DFT results

compound & symmetry & case & functional & remark & result \\
\hline
polar Pca2₁ phase of Hf$_{0.5}$Zr$_{0.5}$O$_{2}$ with 3.12 cat.% Sr and 3.12 cat.% W & - & zero external stress, random alloy modelled by one Hf$_{15}$Zr$_{15}$SrWO$_{64}$ SQS & r2SCAN+rVV10 & not checked against measurements & isotropic aggregate bulk modulus, (K$_{V}$ + K$_{R}$)/2 201 GPa; shear modulus G (VRH) 107 GPa \\
clean (110) facet of RuO$_{2}$ & - & ordered monolayer of C6H6O (R-OH → RO* + H*, R = phenyl, H* on a surface anion), coverage 2.55 molecules nm⁻², 1 per surface cell & rev-vdW-DF2 & not checked against measurements; r2SCAN+rVV10's magnetism here may be an artefact & WF of the uncoated surface 5.68 eV \\
amorphous indium-zinc oxide (5:1 In:Zn) & - & O atom (neighbours Zn at 1.92 Å (which has 4 O), In at 2.04 Å (4 O), In at 2.07 Å (5 O)), undefected host, quenched structure no. 4, broadening width 1 eV, energies corrected to reproduce the experimental peak in ZnO & r2SCAN with half a core hole & such values missed their lab check; a learned potential made the glass & O K-edge XANES onset energy at σ = 0.25 Mb 531.33 eV; O K-edge XAS centroid (528–548 eV) 538.74 eV; O K-edge XAS peak position (1st of 4 peaks) 533.5 eV; O K-edge XAS peak position (peak 2 of 4) 537.7 eV; O K-edge absorption peak energy (3rd of 4 peaks) 543.1 eV; energy position of peak 4 of 4 in the O K-edge X-ray absorption near-edge structure 546.3 eV \\
an extra Ru atom in amorphous Ge2As3Se5 & - & mean over cells' lowest sites & r2SCAN+rVV10 on r2SCAN geometries & not checked against measurements; a learned potential made the glass; the guest binds to a flaw of the glass in some cells; charge or spin leaves the guest in some cells; a charge between them is left out, as it didn't stay on the guest; inside a band & (4+/2+) level relative to the valence band maximum -0.51 eV \\
amorphous indium gallium zinc oxide with an atomic ratio of In:Ga:Zn = 2:3:1 & - & 11 O atoms (those within 4 Å of the defect) at an O vacancy (charge +2; the missing O was bonded to 1 In, 2 Ga and 1 Zn; nearest metals In at 2.0 Å, Ga at 2.0 Å, Zn at 2.2 Å, Ga at 2.4 Å and Ga at 3.4 Å) & r2SCAN & not checked against measurements; a learned potential made the glass; includes a lasting rearrangement of the glass; without the cell's charged background, about 0.2 eV higher per unit of positive charge & average O 1s XPS binding-energy shift (initial-state approximation, referenced to the same atoms without the defect) 0.05 eV \\
amorphous In-Ga oxide (In:Ga = 1:1) & - & O atom (bonded to 2 In and 1 Ga; 3.86 Å from the defect) at interstitial H (charge -1; as a hydroxyl; nearest metals Ga at 2.3 Å, Ga at 2.6 Å, In at 2.6 Å, Ga at 2.6 Å and In at 2.7 Å) & r2SCAN & not checked against measurements; a learned potential made the glass; metals trap two of the electrons, and in HSE06 such forms are almost never as stable as charge +1; includes a lasting rearrangement of the glass; without the cell's charged background, about 0.2 eV higher per unit of positive charge; with the core hole its sign may differ & initial-state O 1s binding energy relative to the average for oxygen in the defect-free film 0.02 eV; defect-induced initial-state shift in the O 1s binding energy of the same atom 0.23 eV \\
CH$_{3}$CH$_{2}$OH(a) → CH$_{2}$CH$_{2}$OH(a) + H(a) on the Mo(110) surface with a preadsorbed iodine density of 5.3 atoms/nm² & - & 1.12 nm² of surface per periodic cell & r2SCAN+rVV10//rev-vdW-DF2 & not checked against measurements; the layer rearranges into a higher form than its reference, and a lower one may exist & reaction energy with each species adsorbed separately 0.13 eV \\
B/Y co-doped rocksalt AlN with 8.33% B and 8.33% Y on the cation sites & - & zero external stress, random alloy modelled by one Al$_{40}$B$_{4}$Y$_{4}$N$_{48}$ SQS & r2SCAN+rVV10 & not checked against measurements & cell parameter a 4.151 angstrom \\
β-Si$_{3}$N$_{4}$(10-10) with 4.5 NH$_{2}$/nm² and 4.5 NH/nm² & - & band of the antisymmetric deformation of CH3 bonded to N (12 modes per cell) at the reacting site after the step N-H* + Hf(NMe2)4 → N-Hf(NMe2)3* + HNMe2, cell covering 1.3 square nanometres & r2SCAN+rVV10 & not checked against measurements; the product may have lower forms & per-cell infrared absorption intensity for light polarized normal to the surface 15 km/mol \\
a 6-atom Sn cluster on Si(100)-(2×1), with one H on each dimer atom & - & lowest heaped or upright form & r2SCAN+rVV10 & - & closest Sn···Sn contact within the cluster 2.86 angstrom; nearest-neighbour distance to surface H 3.00 angstrom; overall charge state of the cluster from Bader charge analysis 0.12 e; total Hirshfeld spin moment of the cluster 0.0 μB; adhesion energy of the cluster to the support, without cluster relaxation energy (positive = attractive) 0.58 eV \\
monoclinic (P21/c) Hf0.5Zr0.5O2 with C on 1.56% of the anion sites and compensating vacancies on 1.56% of the O sites & - & stress-free, one quasi-random Hf16Zr16CO62 cell & HSE06 on r2SCAN+rVV10 geometries & not checked against measurements & theoretical energy gap (counting any defect levels) 3.7 eV \\
free-standing (110) slab of tetragonal (P42/nmc) ZrO$_{2}$ with 6 cation layers & - & 1 oxygen per 26 Å² of each face exchanged for 2 fluorine apiece, indices for lattice parameters 3.6, 3.6 and 5.2 Å & HSE06 on r2SCAN+rVV10 geometries & not checked against measurements; the bare film is only metastable; it may have no barrier to the lower form; only metastable & ΔE per O → 2 F exchange vs. the bare slab (HF in, H$_{2}$O out, negative if favorable) -2.503 eV; ΔIP vs. bare film (bulk VBM reference, mean of both surfaces) 0.45 eV \\
amorphous indium gallium zinc oxide with an atomic ratio of In:Ga:Zn = 1:3:2 & - & In atom (bonded to 6 O; 3.65 Å from the defect) at an O vacancy (charge 0; the missing O was bonded to 3 Ga; nearest metals Ga at 1.6 Å, Ga at 2.5 Å, Zn at 2.6 Å, Ga at 2.6 Å and Ga at 3.3 Å) & r2SCAN & not checked against measurements; a learned potential made the glass; with the core hole its sign may differ & initial-state In 1s binding energy relative to the average for indium in the defect-free film 0.11 eV; defect-induced initial-state shift in the In 1s binding energy of the same atom -0.16 eV \\
baddeleyite-type HfO$_{2}$ & - & O vacancy complexed with a H interstitial (V$_{O}$–H$_{i}$), 3-fold Hf-coordinated O site, mean distance 2.08 Å, total magnetic moment 1 μB for q = +2 and 0 μB for q = +1, metastable configuration for q = +2 & HISS & one charge is never the lowest (negative U); the pair isn't bound at some charges; such values missed their lab check & free-to-bound emission linewidth at 0 K (electron capture in charge state +2) 0.55 eV \\
InP & - & B-on-In substitution complexed with a H interstitial (B$_{In}$–H$_{i}$), charge 0, spin 1/2, about C3v symmetry, nucleus: B with 1 H at 1.27 Å and 3 P at 2.04 Å, part of the defect, 3.21 Å from the atom with the most spin & DD-PBE0 on HSE06 geometries & this charge is never the stable one & a$_{iso}$(¹¹B) 95.0 MHz; ¹¹B anisotropic hyperfine constant b (A∥ = a + 2b) 13.8 MHz; ¹¹B quadrupolar coupling constant C$_{Q}$ -0.89 MHz; net spin within the atom's Voronoi cell 0.129 electrons \\
bare InAs(001)-β2(2×4) & - & reaction Zn(C2H5)2(g) → ZnC2H5* + C2H5* (dissociative adsorption; ZnC2H5 goes to the As atom and C2H5 to the In atom) at a threefold atom at the trench's edge and the dimer atom that it bears (bare In and bare As), cell cross-section 2.96 nm² parallel to the surface & HSE06-D3(BJ)//r2SCAN+rVV10 & not checked against measurements & adsorption energy prior to reaction, negative for binding -1.25 eV; reaction energy with the separated reactants as the zero of energy, to the product -1.42 eV \\
hydroxylated α-Al$_{2}$O$_{3}$ substrate, (0001) face, bridging OH site density 15.3 nm⁻² & - & reaction O-H* + SbCl3 → O-SbCl2* + HCl (first ligand exchange), cell cross-section 1.37 nm² parallel to the surface & transition-state theory on ωB97M-V//r2SCAN+rVV10 & r2SCAN+rVV10 missed its lab check on barriers; a higher saddle may lie on the way & log10(k/s⁻¹) from the adsorbed state at 400 °C 5.9 \\
the reaction CH2C(CH2)NH* → CH2C(CH2)N* + H* on Al/Cu-terminated η2-CuAl(001) (axes b < c < a) & - & - & r2SCAN+rVV10//rev-vdW-DF2 & not checked against measurements & reaction energy with each species adsorbed separately 0.46 eV \\
single Mn adatom on low-cristobalite SiO$_{2}$(101) with 4.9 F per nm² & - & adsorption only, no surface reaction & HSE06+D3(BJ)//r2SCAN+rVV10 & the same calculation in r2SCAN+rVV10 missed its lab check & E$_{b}$ = E$_{slab}$ + E$_{atom}$ − E$_{slab}$+atom 0.31 eV \\
W & Pm-3n & vacancy-assisted Ti migration, W-site substitutional–vacancy pair, vacancy also on the W site & optB86b-vdW on r2SCAN geometries & not checked against measurements & E$_{m}$ along [100] 2.75 eV; upper bound on the 3D migration barrier 3.04 eV; E$_{saddle}$,max (solute hops) − E$_{min}$ (solute–vacancy pair) 0.72 eV; E$_{b}$(solute–vacancy), with E$_{b}$ > 0 for attraction -0.08 eV \\
missing O atom with 2 H atoms added, near the boundary of amorphous ZrO$_{2}$ on amorphous Al$_{2}$O$_{3}$ & - & 0.1 angstroms inside the Al$_{2}$O$_{3}$ (amorphous) from interface 1 & r2SCAN & one site in one model; a metastable level in HSE06; the passivant doesn't stay bonded at the defect; the defect moves or rebonds away from this site; its depth differs with its charge; the same calculation in HSE06 missed its lab check & trap energy E$_{T}$ − E$_{V}$ for the +4/+3 transition, with respect to the a-ZrO$_{2}$ valence band 3.20 eV \\
anatase TiO2 & I41/amd & Y on Ti's site, charge 0, spin 1/2, about C2v symmetry, nucleus: O with 2 Ti at 2.14 Å and 1 Y at 2.33 Å, with the most spin & HSE06 & a lower, rearranged state exists & PAW-sphere p spin population of the atom 0.710 electrons \\
ZnO & - & N-on-O substitution complexed with a Si-on-Zn substitution (N$_{O}$–Si$_{Zn}$), charge +1, Cs symmetry, local vibrational mode: the highest of 10, shared by the defect's N and Si & HSE06 at r2SCAN's lattice & its lab check passed, but had no case like this & ω$_{harm}$ 942 cm-1 \\
AlN & - & Fe-on-Al substitution (Fe$_{Al}$), charge 0, spin 5/2, about C3v symmetry, nucleus: N with 3 Al at 1.88 to 1.89 Å and 1 Fe at 1.95 Å, 1.95 Å from the atom with the most spin, mean of 3 alike & DD-PBE0 on HSE06 geometries & - & isotropic hyperfine parameter A$_{iso}$ of ¹⁴N 3.69 MHz; dipolar hyperfine coupling T of ¹⁴N (A∥ = A$_{iso}$ + 2T) 0.88 MHz; C$_{Q}$(¹⁴N) 0.24 MHz; net spin within the atom's Voronoi cell 0.172 electrons \\
amorphous indium-zinc oxide (1:5 In:Zn) & - & O atom (bonded to 3 Zn; 3.44 Å from the defect) at interstitial H (charge +1; as a hydroxyl; nearest metals Zn at 2.4 Å, Zn at 2.5 Å, Zn at 2.5 Å, Zn at 2.6 Å and In at 2.7 Å) & r2SCAN & such values missed their lab check; a learned potential made the glass & NQCC C_Q for ¹⁷O 4.44 MHz; quadrupolar asymmetry parameter η$_{Q}$ 0.84 \\
gas-phase dissociative electron attachment e⁻ + CoCp(C4H6) → Co(C4H6)⁻ + Cp & - & ligand: butadiene & PBE0-D3(BJ)//ωB97X-D3(BJ) & not checked against measurements; the double hybrid and the other functionals disagree; a ground state's spin is unsure & thermochemical threshold at 0 K 3.20 eV \\
GaN & - & Fe-on-Ga substitution complexed with a Sn-on-Ga substitution (Fe$_{Ga}$–Sn$_{Ga}$), lowest formation energy configuration for each q & r2SCAN & not checked against measurements & Ω$_{rel}$ at q = 0 9.5 Å3; slope of the defect formation energy versus biaxial strain in the (001) plane (tensile positive) for charge state 0 -192 meV/%; strain derivative of the defect formation energy for uniaxial stress along [100] (tensile strain positive), charge state 0, minimum over defect orientations -70 meV/%; strain sensitivity of the defect formation energy under [100] uniaxial tensile stress, signed maximum over orientations (q = 0) -63 meV/% \\
rutile GeO$_{2}$ & P4$_{2}$/mnm & N-on-O substitution complexed with a H interstitial (N$_{O}$–H$_{i}$), charge 0, Cs symmetry, local vibrational mode: the 3rd highest of 3, a bend or wag of H across its bond to N & RPBE at r2SCAN's lattice & - & ω$_{harm}$ 1049 cm-1 \\
Si dangling bond with N_3 back-bonding and an added F, near the Si$_{3}$N$_{4}$/GaN interface on the polar faces & - & 1.0 Å into amorphous Si$_{3}$N$_{4}$ from interface 2 (N face, (000-1), of GaN) & r2SCAN & one site in one model; shallow levels aren't counted; a lower structure may be missing; the carrier is trapped on other atoms nearby & lowest-energy charge state with the Fermi level at the GaN valence band edge 1 e; stable charge state at the CBM of GaN 0.00 e \\
P42/nmc tetragonal HfO$_{2}$, Tb on 18.8% of cation sites, compensating O vacancies on 4.69% of O sites & - & zero external stress, random alloy modelled by one Hf$_{26}$Tb$_{6}$O$_{61}$ SQS & r2SCAN+rVV10 & the tetragonal cell is distorted, and is tetragonal only on average; nearer to cubic than to tetragonal & crystal density 10.112 g/cm3; effective polar optical phonon frequency 238 cm-1 \\
amorphous gallium-zinc oxide (2:1 Ga:Zn) & - & Zn atom (bonded to 5 O; 3.75 Å from the defect) at an O vacancy (charge +2; the missing O was bonded to 3 Ga and 1 Zn; nearest metals Ga at 2.4 Å, Ga at 2.4 Å, Ga at 2.5 Å, Zn at 2.7 Å and Zn at 3.0 Å) & HSE06 on r2SCAN geometries & such values missed their lab check; a learned potential made the glass; includes a lasting rearrangement of the glass; the sign means little, as η is near 1 & nuclear quadrupole coupling constant C_Q of ⁶⁷Zn -24.6 MHz \\
Si dangling bond back-bonded to three Si atoms near the HfO$_{2}$/Si(001) interface & - & 0.7 Å into the Si from interface 2, the lower (001) face of Si against HfO2, total charge 0, reaction: Si-Cl + H2O → Si-OH + HCl & HSE06 & one path at one site in one model; an end point may not be fully relaxed; not checked against measurements & barrier for the forward reaction 0.93 eV \\